DFT results

We ran GGA-PBE on tetragonal BaSrHf₂O₆ in I-42m, no. 121 (remark: without LO-TO splitting) and found that its highest Γ-point phonon frequency is 777 cm⁻¹. When a cubic LiIn(110) slab in Pm-3m, no. 221 (4.7-Å-thick slab) is calculated with LDA (remark: doubtful: it includes the strain energy of another functional's geometry), the surface energy is 0.58 J/m². When tetragonal niobyl phosphate in P4/nmm, no. 129 is calculated with GGA-PBE, the harmonic mean of the directional hole effective masses is 2.132 m_e. When a rhombohedral InGaS₃(11-20) slab in R3c, no. 161 (6.4-Å-thick slab) is calculated with GGA-PBE, the mean nearest-neighbour (NN) spacing is 2.355 Å, the vertical distance between the film's topmost and bottommost nuclei is 5.806 Å and the smallest interatomic separation is 2.245 Å.